Computed values

Formula  Symmetry  System  Functional  Remark  Result
CuMn2Sn2  P2/c  Bi substituting for Sn (6-fold site), 1 in 12  PBEsol  -  DOS within ~0.4 eV of E$_F$ 0.616 states/eV per atom; spin polarization near the Fermi level -5.13 %; net magnetic moment of the simulation cell (spin only) 26.5 Bohr magnetons; max. atomic spin moment m$_s$ 2.536 Bohr magnetons
La$_2$Pd$_3$AuP$_4$  C222  -  PBEsol  -  DOS within ~0.4 eV of E$_F$ 0.339 states/eV per atom
Mn2Al  I4/mmm  -  optB88-vdW  -  DOS within ~0.4 eV of E$_F$ 0.839 states/eV per atom
Ag6Al5  Cm  Ge substituting for Al (next to 4 Ag and 8 Al), 1 in 15  HSEsol  -  DOS within ~0.4 eV of E$_F$ 0.265 states/eV per atom
Pd$_{13}$In$_3$  Amm2  neutral missing Pd atom (VPd) (site 2 of 7), 32-atom simulation cell  HSE06  -  DOS within ~0.4 eV of E$_F$ 0.460 states/eV per atom
Y$_2$CdGe$_2$  P4/mbm  Sn on the Ge site (SnGe), site fraction 1/12  PBEsol  -  DOS within ~0.4 eV of E$_F$ 0.327 states/eV per atom
Ag$_3$As$_2$O$_8$  P$\bar{1}$  -  r2SCAN+SOC  -  DOS within ~0.4 eV of E$_F$ 0.318 states/eV per atom
W$_2$TiVO$_8$  P2/m  neutral missing O atom (Va$_{O}$) (next to 2 V and 1 W), 24-atom simulation cell  OFR2  not the ground state  DOS within ~0.4 eV of E$_F$ 0.392 states/eV per atom; spin polarization near the Fermi level 17.25 %; net magnetic moment of the simulation cell (spin only) 5.557 Bohr magnetons; max. atomic spin moment m$_s$ 1.978 Bohr magnetons
MgPd3In3  R-3m  -  LDA (VWN)  -  DOS within ~0.4 eV of E$_F$ 0.409 states/eV per atom
Ti$_3$ZnC$_2$ MAX phase  -  -  r2SCAN  -  DOS within ~0.4 eV of E$_F$ 0.434 states/eV per atom
RuCo$_4$Ni$_2$  I4mm  neutral missing Ru atom (VRu), 35-atom simulation cell  PBEsol  -  DOS within ~0.4 eV of E$_F$ 1.342 states/eV per atom; spin polarization near the Fermi level -42.44 %; net magnetic moment of the simulation cell (spin only) 37.16 Bohr magnetons; max. atomic spin moment m$_s$ 1.725 Bohr magnetons
W2B  I4/mcm  Re substituting for W, 1 in 16  PBEsol  -  DOS within ~0.4 eV of E$_F$ 0.552 states/eV per atom
Ti$_2$CrAg  P4/mmm  Fe on the Cr site (FeCr), 12.5% Fe substitution  PBEsol  -  DOS within ~0.4 eV of E$_F$ 0.939 states/eV per atom
Hf$_2$TaC$_2$N  P3m1  neutral N-on-C antisite (NC) (next to 3 Hf and 3 Ta), 54-atom simulation cell  HSE06  -  DOS within ~0.4 eV of E$_F$ 0.212 states/eV per atom
IrPd$_2$Te$_6$  P$\bar{3}$1m  neutral missing Te atom (VTe), 27-atom simulation cell  vdW-DF-cx  -  DOS within ~0.4 eV of E$_F$ 0.467 states/eV per atom
Fe5CoPd3Pt  Pmm2  -  r2SCAN+rVV10  -  DOS within ~0.4 eV of E$_F$ 0.711 states/eV per atom; spin polarization near the Fermi level -65.41 %; max. atomic spin moment m$_s$ 3.314 Bohr magnetons
NiAs-type AuSn  -  Si on the Sn site (SiSn), 12.5% Si substitution  HSE06  -  DOS within ~0.4 eV of E$_F$ 0.310 states/eV per atom
LaRuSn3  I4mm  Sb substituting for Sn (6-fold site), 1 in 15  HSEsol  -  DOS within ~0.4 eV of E$_F$ 0.315 states/eV per atom
Pd4In3Al  P4/mmm  Cd substituting for In (next to 1 Al, 5 In and 8 Pd), 1 in 12  HSE06  -  DOS within ~0.4 eV of E$_F$ 0.244 states/eV per atom
Ti$_5$Sn$_3$  P6$_3$/mcm  -  r2SCAN  -  DOS within ~0.4 eV of E$_F$ 0.837 states/eV per atom
EuAg5  P6/mmm  La substituting for Eu, 1 in 6  PBEsol  -  DOS within ~0.4 eV of E$_F$ 1.317 states/eV per atom; spin polarization near the Fermi level 68.16 %; net magnetic moment of the simulation cell (spin only) 36.08 Bohr magnetons; max. atomic spin moment m$_s$ 6.861 Bohr magnetons
Mg$_7$CuO$_8$  P4/mmm  -  r2SCAN  -  DOS within ~0.4 eV of E$_F$ 0.135 states/eV per atom
V2Cr3MoMn6  I4mm  -  r2SCAN  doubtful: the cells may be in different spin or electronic states, so their differences needn't come from the stated change  DOS within ~0.4 eV of E$_F$ 1.130 states/eV per atom; enthalpy of mixing ΔH$_{mix}$ from the P4/mmm end members VCr$_2$Mn$_3$ and VMo$_2$Mn$_3$ 40.54 meV per atom
L12 Pt$_3$In  Pm$\bar{3}$m  Ge on the In site (GeIn), site fraction 1/8  r2SCAN  -  DOS within ~0.4 eV of E$_F$ 0.638 states/eV per atom